First-principles data

HfMoP [P6̄2m] by HSE12 => DOS within ~0.2 eV of E_F 0.242 states/eV per atom
Ir₂Pt [Immm] by SG4 => DOS within ~0.2 eV of E_F 1.208 states/eV per atom, average electron speed at the Fermi level 4.706 10⁵ m/s, Drude ħω_p (rms average over x, y and z) 8.254 eV, direction-averaged resistivity scaling figure of merit (ρ_0λ) 4.337 10⁻¹⁶ Ω m²
Sc₃Au₂Zn₃ [P6̄2m] by r²SCAN => DOS within ~0.2 eV of E_F 0.727 states/eV per atom
Sr3InO [Pm-3m] by LAK => DOS within ~0.2 eV of E_F 0.776 states/eV per atom
NbW₅Mo₂ [I4/mmm] by HSE06 => DOS within ~0.2 eV of E_F 0.343 states/eV per atom, Hill shear modulus 142.8 GPa, Young's modulus (Voigt–Reuss–Hill average) 370.7 GPa, elastic modulus C11 548.3 GPa, elastic modulus C12 186.9 GPa, elastic modulus C13 180.6 GPa
tungsten oxytribromide [C2/m], +1% strain applied along the [100] axis by HSE06 => DOS within ~0.2 eV of E_F 0.459 states/eV per atom
NbW2Mo5 [I4/mmm] by r2SCAN+SOC => DOS within ~0.2 eV of E_F 0.492 states/eV per atom
CrSi [P213] by PBEsol => DOS within ~0.2 eV of E_F 1.048 states/eV per atom